{"compound": "V6Mo5Fe", "space_group": "Immm", "method": "r²SCAN", "Fe atomic magnetic moment μ(Fe) [μ_B]": 2.17}
{"compound": "NaMn2H2Si3BO11", "space_group": "P-1", "method": "HSE06", "computed lowest direct bandgap [eV]": 4.54}
{"compound": "RbBa2PuBr8", "space_group": "Pmmm", "method": "r²SCAN+rVV10", "V/N [Å^3/atom]": 35.9}
{"compound": "Y2MgAg5", "space_group": "I4/mmm", "method": "r²SCAN", "shear modulus [GPa]": 25.6, "elastic modulus [GPa]": 69.0, "Poisson's coefficient ν": 0.35, "ρ_calc [g/cc]": 7.40, "inverse volume compressibility [GPa]": 75.5, "universal anisotropy": 1.7}